Computed values

formula; symmetry; system; theory; result
Al4GeO8; C2/m; (001) surface, 15.2 Å film; HSE06@PBE; electron affinity 3.95 eV
TiTaRu₂; Pmma, orthorhombic; -; PBE; density of states within about 0.2 eV of the Fermi level 0.685 states/eV per atom